DFT results

## Ba₂GeSbAs (P2₁/m)
r2SCAN+rVV10 results
permittivity at 633 nm (ε1): 8.0
permittivity at 633 nm (ε2): 7.6

## anglesite (PbSO4) (Pnma)
r2SCAN+SOC results
valence spin splitting: 0.00 meV
valence spin splitting coefficient α: 0.00 eV Å
conduction spin splitting: 0.00 meV
conduction spin splitting coefficient α: 0.00 eV Å